formula, symmetry, method, calculated electronic band gap Eg with SOC included [eV], calculated density [g/cc], energy above the lowest-energy combination of other phases [meV per atom]
Ba₁₅CdHf₄Ti₁₂O₄₈, Cm, HSE06, 4.09, 6.62, 16
In₂₄Al₇SbN₃₂, P1, r2SCANh, 0.85, 6.40, 94
Ca₇SnTa₁₂O₃₈, R3, r2SCANh, 3.19, 6.61, 131
Hg₃Cd₈SnS₁₂, P1, HSEsol, 1.13, 5.50, 47
ordered PbHf₀.₁₂₅Ti₁.₈₇₅O₆, Cm, B3LYP, 2.49, 6.18, 60
Mg15BeTe8S8, C2, HSEsol, 3.21, 3.24, 73
In₇SbAs₈S₃₂, I4̄, HSEsol, 1.65, 3.44, 100
SnGe7O16, Pmmm, HSE06, 3.54, 6.35, 30